Simulation summary

Task: estimate the PBEsol result for trigonal SrRu2Se6 (space group P-31m).
Answer: atomic volume 22.2 A^3/atom

Q: What does r2SCAN give for trigonal Zr3TiAs4 (space group P3m1)?
A: The density of electronic states g(E) within roughly 0.2 eV on either side of the Fermi level is 0.359 states/eV per atom, the G_VRH is 72.96 GPa, the E_VRH is 183.3 GPa, the elastic constant C11 is 189.1 GPa, the elastic constant C12 is 82.95 GPa and the elastic constant C13 is 93.18 GPa.

Task: estimate the PBEsol result for tetragonal UFe2Si2 (space group I4/mmm) (under biaxial strain of +0.75% in the (001) plane).
Answer: net magnetization 0.07 μ_B/atom

Q: What does r2SCAN give for tetragonal BaMg2LaCo (space group P4/mmm)?
A: The density of electronic states g(E) within roughly 0.2 eV on either side of the Fermi level is 0.642 states/eV per atom.

Task: estimate the HSEsol result for Y2Pt5Si2 (space group P4/mmm).
Answer: atomic volume 16.6 A^3/atom

Q: What does HSE06 give for hexagonal SrNiPdSi (space group P6_3mc) (remark: doubtful: it includes the strain energy of another functional's geometry)?
A: The relative energy vs. the R3m polymorph is -1.99 meV/atom.

Q: What does r2SCAN give for tetragonal V8Cr (space group I4/mmm)?
A: The atomic volume is 13.0 A^3/atom.

Task: estimate the PET-OMAD-S (machine-learned potential) result for tetragonal AuCu2AsSe4 (space group P-42m).
Answer: bulk elastic modulus 56 GPa

Task: estimate the PBEsol result for orthorhombic Fe13Ni (space group Amm2) (under biaxial strain of -0.75% in the (100) plane) (remark: doubtful).
Answer: atomic volume 9.9 A^3/atom

Q: What does DD-r2SCANH give for triclinic C14H16N2S6 (space group P-1) (at a pressure of 4 GPa)?
A: The calculated electronic band gap is 1.77 eV.

Task: estimate the MS1 result for orthorhombic TaMnNi5Rh (space group Pmmm) (uniaxial strain ε = -0.8% along [010]).
Answer: density of electronic states g(E) within roughly 0.2 eV on either side of the Fermi level 0.593 states/eV per atom, spin polarization near the Fermi level -38.51 %, maximum local spin moment 3.790 μ_B, strain energy 0.680 meV/atom and stress along the uniaxial loading direction (positive for tension) -2.357 GPa

Task: estimate the PBEsol result for orthorhombic MnFe8Pd2Ni (space group Pmm2) (uniaxial strain ∥ [001]: +2.4%, transverse dimensions constant) (remark: doubtful).
Answer: net magnetization 1.38 μ_B/atom

Q: What does r2SCAN give for tetragonal Ba4CuAgAu2O8 (space group I4/mmm)?
A: The density of electronic states g(E) within roughly 0.4 eV on either side of the Fermi level is 0.618 states/eV per atom.

Task: estimate the HSE06+D3(BJ) result for XeCl4 (space group I4/m) (at 4 GPa).
Answer: calculated smallest valence-to-conduction band gap at the same k-point 3.156 eV and hole eff. mass (directional harmonic avg.) 1.248 m₀

Q: What does MACE-MPA-0 (machine-learned potential) give for tetragonal CrIr2Zn (space group P4/mmm)?
A: The bulk elastic modulus is 256 GPa.

Task: estimate the PET-OMat-S (machine-learned potential) result for MnAu9Cu2 (space group P4/mmm) (at 10 GPa).
Answer: atomic volume 15.7 A^3/atom

Task: estimate the r2SCAN result for tetragonal WO3 (space group P4/ncc) (uniaxial strain ε = -0.75% along [001]) (remark: doubtful).
Answer: reflectance R at λ = 589 nm 25.83 % and extinction coefficient at 589 nm 0.146

Task: estimate the rVV10 result for monoclinic C6H4BrNO (space group P2_1) (at a pressure of 8 GPa).
Answer: effective mass of electrons 2.84 m₀

Q: What does vdW-DF-C09 give for InGa6Sb7 (space group R3m) (remark: doubtful: it includes the strain energy of another functional's geometry)?
A: The ΔEf is -0.09 eV atom⁻¹.

Task: estimate the r2SCAN result for trigonal Ni7Pd2 (space group P-31m).
Answer: density of electronic states g(E) within roughly 0.2 eV on either side of the Fermi level 1.230 states/eV per atom, spin polarization near the Fermi level -77.77 % and maximum local spin moment 0.814 μ_B

Task: estimate the r2SCAN+D4 result for C4H6N4O4 (space group R-3) (at 6 GPa).
Answer: calculated electronic band gap 2.93 eV

Task: estimate the r2SCAN result for monoclinic Al5NAs2Sb2 (space group Cm) (at a pressure of 2 GPa).
Answer: atomic volume 22.3 A^3/atom

Q: What does HLE17 give for rhombohedral Mg2ZrSiO6 (space group R3) (remark: doubtful)?
A: The hole eff. mass (directional harmonic avg.) is 4.322 m₀.

Q: What does r2SCAN+SOC give for cubic HfCrRuAl (space group F-43m) (+2.4% biaxial strain in (111), no Poisson relaxation)?
A: The net magnetization is 0.75 μ_B/atom.